First-principles data

HfZrO4 [Cmmm, orthorhombic], zirconium-site antimony by r2SCAN with HSE06 band edges (remark: this method missed its lab check) -> maximum stable charge state, q_max 1 e, lowest charge state that is stable -1 e
activated complex in the gas-phase protolytic reaction between SiH2Cl2 and (CH3)2NNH2 that yields SiHCl2NHN(CH3)2 and H2, on the S = 0 spin surface by ωB97X-D3(BJ) -> Si-H distance (breaking bond) 1.77 angstrom, Mayer bond index of the breaking Si···H bond 0.52, H-N distance (breaking bond) 1.25 angstrom, Mayer bond index of the breaking H···N bond 0.41, r_Si–N (forming bond) 1.84 angstrom, Mayer bond order between the bond-forming Si and N atoms 0.82
clean Mo(110) surface, reaction C2H5O* + H2O → EtOH + OH* at a full inhibitor layer of ethanol (bound by EtOH → C2H5O* + ½ H2; 5.9 per nm²), 1.54 nm² surface unit cell by RPBE//r2SCAN+rVV10 (remark: r2SCAN+rVV10 missed its lab check on layers' densities and losses; the reference surface relaxed to a lower form) -> energy change of reaction from isolated reactants to adsorbed products -0.02 eV, overall reaction energy, separated reactants to separated products -0.51 eV, E(separated products) − E(separated reactants), with the surface annealed -0.70 eV, desorption energy E_des of the gas-phase product -0.49 eV
adsorbed cyclo[CH2CH2CHCHCH] on the Si-terminated CoSi2(111) surface by optB88-vdW//rev-vdW-DF2 (remark: the same calculation in rev-vdW-DF2 missed its lab check) -> energy of formation from CH4(g) and H2(g) 4.54 eV
hydroxylated monoclinic ZrO2(001), with 7.5 bridging OH per nm², reaction O-H* + Ti(OiPr)4 → O-Ti(OiPr)3* + iPrOH (first ligand exchange), 1.07 nm² cell by rev-vdW-DF2//r2SCAN+rVV10 (remark: not checked against measurements) -> energy of adsorption before reaction, with negative values for bound states -1.93 eV, reaction energy ΔE, separated reactants → separated products -0.80 eV, ΔE_rxn from the separated reactants to the separated products, at the most favourable site found -1.92 eV, energy of the adsorbed products relative to the separated reactants, before desorption -1.81 eV, desorption energy E_des (gaseous product) 1.01 eV
clean wurtzite ZnO(10-10) surface, reaction Zn* + 2 HCl(g) + 2 N2H4(g) → Zn vacancy holding 2 H + ZnCl2(N2H4)2(g) at a top Zn atom (originally bonded to 3 O), surface unit cell of 1.34 nm² by r2SCAN+rVV10 (remark: not checked against measurements; the last uptake includes an O atom's return to its site) -> net reaction energy per atom removed -3.28 eV
InGaZnO4 (amorphous, quench rate = 270 K/ps), metal with a share of the trapped electrons at an O vacancy holding one H (charge -1; with two electrons trapped on metals) by HSE06 ΔSCF on r2SCAN geometries (remark: not checked against measurements; a learned potential made the glass; most sites may ionize in a larger cell; some sites include a lasting rearrangement of the glass; most sites are probably less stable than at charge +1) -> 1σ width of the Ga 2p core-level shift (CLS) distribution for the 4 sites where that species is Ga 0.17 eV
the aqueous cleavage of the Si-N bond of Si(OH)3-NHSi(CH3)3 (a cluster model of SiCN) by HF2⁻, 3 further explicit waters, etchant at 1 mol/L, associative path by ωB97M-V/C-PCM//B3LYP-D4 (remark: this method missed its lab check; the change with temperature is unreliable; ωB97M-V's Si-N barriers are far below those from measured etch rates) -> base-10 logarithm of the per-bond Eyring rate in s⁻¹ at 80 °C and an etchant concentration of 1 mol L⁻¹ 2.9